DFT results

Al-terminated θ-CuAl2(110) under a thin melt-quenched Si3N4 layer, layer of 47 atoms per nm², mean of 2 samples, cut with its top layer 1.35 Å above the next (Al) layer, termination variant 1, 163 Å² surface cell / r²SCAN + Boltzmann transport (remark: this method missed its lab check on pure metals; a learned potential made the layer) / complement of the specularity parameter, 1 - p (0 for specular scattering) 0.754 / surface-scattering contribution to the resistivity–thickness product per surface, thick-film limit, averaged over current directions 9.87 μΩ cm nm / thickness-normalized surface resistivity contribution, Δρ·t per surface, thick film, [001] current direction 9.21 μΩ cm nm / thickness-normalized surface resistivity contribution, Δρ·t per surface, thick film, [11̄0] current direction 10.54 μΩ cm nm
CHC(C)O adsorbed on Ru(10-15) / rev-vdW-DF2 (remark: this method missed its lab check) / formation energy taking CH₄(g), H₂O(g) and H₂(g) as reference states 3.08 eV
(101̄4) surface of NiCl₂, reaction Ni* + 2 Cl* + CH3CN(g) → Ni vacancy + NiCl2(CH3CN)(g) at a top Ni atom (originally bonded to 5 Cl), in-plane supercell area: 1.44 nm2 / RPBE//r²SCAN+rVV10 (remark: not checked against measurements) / overall ΔE per removed atom 0.80 eV
reaction 2 Ni(iPr-dad)2(g) + 1/2 Si2Cl6(g) → Ni2Si(s) + 4 CH3CHCH2(g) + 4 CH3CN(g) + 4 C2H2(g) + 4 HCN(g) + 13/2 H2(g) + 3 HCl(g), iPr-dad: 1,4-diisopropyl-1,4-diazabutadiene / RPBE//rev-vdW-DF2 (remark: this method missed its lab check, putting depositions too far uphill) / ΔEel for the reaction 18.50 eV / reaction free energy ΔG(T = 200 °C, pi = 1 bar for each gas) -2.02 eV / reaction free energy ΔG(T = 300 °C, pi = 1 bar for each gas) -5.66 eV / reaction free energy ΔG(T = 400 °C, pi = 1 bar for each gas) -9.30 eV